According to HSE06 on r2SCAN geometries, the 36 In atoms in In-Ga-Zn oxide (amorphous, 3:2:1 metal atomic ratio) (non-defective cell, melt-quench realization 5) (remark: such values missed their lab check, which had only other elements; a learned potential made the glass) has an avg. ¹¹⁵In QCC magnitude (C_Q, all sites) of 231 MHz, a magnitude of the ¹¹⁵In quadrupole coupling constant C_Q averaged over the 3 atoms with 4 O nearest neighbors of 275 MHz, a magnitude of the ¹¹⁵In quadrupole coupling constant C_Q averaged over the 7 atoms with 5 O nearest neighbors of 278 MHz and a magnitude of the ¹¹⁵In quadrupole coupling constant C_Q averaged over the 26 atoms with 6 O nearest neighbors of 214 MHz.